gas-phase dissociative ionization e⁻ + YCl2(NEtMe) → YCl2⁺ + NEtMe + 2 e⁻; r2SCAN-D4//ωB97X-D3(BJ) (remark: not checked against measurements); thermochemical threshold energy at 0 K: 10.13 eV
the gas-phase dissociative electron attachment e⁻ + NbO2Br → NbOBr⁻ + O; PBE0-D3(BJ)//ωB97X-D3(BJ) (remark: not checked against measurements); thermochemical threshold energy at 0 K: 4.77 eV
the gas-phase dissociative ionization e⁻ + InHEt → InEt⁺ + H + 2 e⁻; PBE0-D3(BJ)//ωB97X-D3(BJ) (remark: not checked against measurements); thermochemical threshold energy at 0 K: 8.26 eV
I⁻ + RuI(CO)$_{2}$⁺ ion-pair channel of gas-phase RuI$_{2}$(CO)$_{2}$ under electron impact; PBE0-D3(BJ)//ωB97X-D3(BJ) (remark: not checked against measurements); thermochemical threshold energy at 0 K: 7.57 eV
the gas-phase ion-pair formation e⁻ + SiMe(OH)3 → Si(OH)3⁺ + CH3⁻ + e⁻; CCSD(T)//ωB97X-D3(BJ) (remark: not checked against measurements); thermochemical threshold energy at 0 K: 10.80 eV
dissociative ionization of gas-phase RuF4 by electron impact to give RuF3⁺ + F + 2e⁻; ωB97M-V//ωB97X-D3(BJ) (remark: not checked against measurements; a ground state's spin is unsure); thermochemical threshold energy at 0 K: 13.99 eV
the gas-phase ion-pair formation e⁻ + IrMe(CO) → IrMe⁻ + CO⁺ + e⁻; PBE0-D3(BJ)//ωB97X-D3(BJ) (remark: not checked against measurements); thermochemical threshold energy at 0 K: 15.34 eV
H⁻ + CHClI⁺ ion-pair channel of gas-phase CH$_{2}$ClI under electron impact; B2GP-PLYP-D3(BJ)//ωB97X-D3(BJ) (remark: not checked against measurements); thermochemical threshold energy at 0 K: 11.42 eV
gas-phase dissociative ionization e⁻ + Hf(NMe2)2(OMe) → Hf(NMe2)2 + OCH3⁺ (rearranged) + 2 e⁻; ωB97M-V//ωB97X-D3(BJ) (remark: not checked against measurements); thermochemical threshold energy at 0 K: 12.00 eV
dissociative attachment of a free electron to WCl$_{2}$Br (gas phase, products WCl$_{2}$⁻ and Br); B2GP-PLYP-D3(BJ)//ωB97X-D3(BJ) (remark: not checked against measurements; includes a large, rough spin-orbit shift; a ground state's spin is unsure); thermochemical threshold energy at 0 K: 1.89 eV
gas-phase CCl$_{2}$⁺ production via e⁻ + C$_{2}$HCl$_{3}$ → CCl$_{2}$⁺ + CHCl + 2e⁻, parent molecule: trichloroethylene; r2SCAN-D4//ωB97X-D3(BJ) (remark: a ground state's spin is unsure); thermochemical threshold energy at 0 K: 14.59 eV
electron-impact ion-pair formation from gas-phase CF$_{3}$CH=CHCF$_{3}$ giving CF$_{3}$CHCCF$_{3}$⁺ and H⁻, parent molecule: (E)-1,1,1,4,4,4-hexafluoro-2-butene; ωB97M-V//ωB97X-D3(BJ) (remark: not checked against measurements); thermochemical threshold energy at 0 K: 13.82 eV
gas-phase dissociative ionization e⁻ + NiCpH → NiCp⁺ + H + 2 e⁻; ωB97M-V//ωB97X-D3(BJ) (remark: not checked against measurements); thermochemical threshold energy at 0 K: 9.67 eV
the gas-phase dissociative electron attachment e⁻ + SiF(NH3) → SiF⁻ + NH3; PBE0-D3(BJ)//ωB97X-D3(BJ) (remark: not checked against measurements); thermochemical threshold energy at 0 K: -0.08 eV
electron-induced heterolytic cleavage CH$_{2}$FCHF → CH$_{2}$FCH⁺ + F⁻ with isomerization of the cation in the gas phase, parent molecule: 1,2-difluoroethyl radical; ωB97M-V//ωB97X-D3(BJ) (remark: not checked against measurements); thermochemical threshold energy at 0 K: 8.73 eV
dissociative attachment of a free electron to VF$_{5}$ (gas phase, products VF$_{4}$⁻ and F); r2SCAN-D4//ωB97X-D3(BJ) (remark: not checked against measurements); thermochemical threshold energy at 0 K: 0.86 eV
dissociative electron capture by gaseous CuI$_{2}$ to give CuI + I⁻; PBE0-D3(BJ)//ωB97X-D3(BJ) (remark: not checked against measurements; the double hybrid and the other functionals disagree); thermochemical threshold energy at 0 K: -1.06 eV
gas-phase dissociative ionization e⁻ + Se(SiMe3)Cl → Se(SiMe3)⁺ + Cl + 2 e⁻; ωB97M-V//ωB97X-D3(BJ) (remark: not checked against measurements); thermochemical threshold energy at 0 K: 11.05 eV
e + Co(NH$_{2}$) → Co+ + NH$_{2}$- + e (ion-pair production, gas phase); r2SCAN-D4//ωB97X-D3(BJ) (remark: not checked against measurements); thermochemical threshold energy at 0 K: 10.22 eV
dissociative electron capture by gaseous TiOBr to give TiBr + O⁻; CCSD(T)//ωB97X-D3(BJ) (remark: not checked against measurements; some of this molecule's thresholds have a large triples correction); thermochemical threshold energy at 0 K: 5.87 eV
dissociative electron capture by gaseous RuO$_{2}$Cl$_{2}$ to give RuOCl$_{2}$ + O⁻; CCSD(T)//ωB97X-D3(BJ) (remark: not checked against measurements; some of this molecule's thresholds have a large triples correction; a ground state's spin is unsure; spin-contaminated); thermochemical threshold energy at 0 K: 2.53 eV
Cl⁻ + SbOCl⁺ ion-pair channel of gas-phase SbOCl$_{2}$ under electron impact; ωB97M-V//ωB97X-D3(BJ) (remark: not checked against measurements); thermochemical threshold energy at 0 K: 8.12 eV
the gas-phase ion-pair formation e⁻ + TiF4(OH2) → TiF4⁻ + H2O⁺ + e⁻; r2SCAN-D4//ωB97X-D3(BJ) (remark: not checked against measurements); thermochemical threshold energy at 0 K: 11.70 eV
the gas-phase dissociative electron attachment e⁻ + WO2(OMe) → WO(OMe) + O⁻; CCSD(T)//ωB97X-D3(BJ) (remark: not checked against measurements); thermochemical threshold energy at 0 K: 5.84 eV
gas-phase electron-impact dissociative ionization e + InCl$_{2}$(NSi$_{2}$H$_{6}$) → InCl(NSi$_{2}$H$_{6}$)⁺ + Cl + 2e; PBE0-D3(BJ)//ωB97X-D3(BJ) (remark: not checked against measurements); thermochemical threshold energy at 0 K: 11.12 eV
the gas-phase dissociative electron attachment e⁻ + GaH(AsH3) → GaH⁻ + AsH3; r2SCAN-D4//ωB97X-D3(BJ) (remark: not checked against measurements); thermochemical threshold energy at 0 K: -0.06 eV
the gas-phase dissociative ionization e⁻ + WO2Cl2 → WOCl2⁺ + O + 2 e⁻; r2SCAN-D4//ωB97X-D3(BJ) (remark: not checked against measurements); thermochemical threshold energy at 0 K: 15.87 eV
gas-phase electron-impact dissociative ionization e + SCl$_{2}$ → SCl⁺ + Cl + 2e; ωB97M-V//ωB97X-D3(BJ) (remark: not checked against measurements); thermochemical threshold energy at 0 K: 12.21 eV
gas-phase dissociative ionization e⁻ + IrMe(CO) → Ir(CO) + CH3⁺ + 2 e⁻; B2GP-PLYP-D3(BJ)//ωB97X-D3(BJ) (remark: not checked against measurements); thermochemical threshold energy at 0 K: 12.20 eV
gas-phase dissociative ionization e⁻ + Si(SiMe3)Cl3 → SiCl3 + SiMe3⁺ + 2 e⁻; r2SCAN-D4//ωB97X-D3(BJ) (remark: not checked against measurements); thermochemical threshold energy at 0 K: 9.59 eV
Cl⁻ + LaCl(SH)⁺ ion-pair channel of gas-phase LaCl$_{2}$(SH) under electron impact; B2GP-PLYP-D3(BJ)//ωB97X-D3(BJ) (remark: not checked against measurements); thermochemical threshold energy at 0 K: 7.51 eV
the gas-phase ion-pair formation e⁻ + SnF(OH)3 → Sn(OH)3⁺ + F⁻ + e⁻; r2SCAN-D4//ωB97X-D3(BJ) (remark: not checked against measurements); thermochemical threshold energy at 0 K: 9.57 eV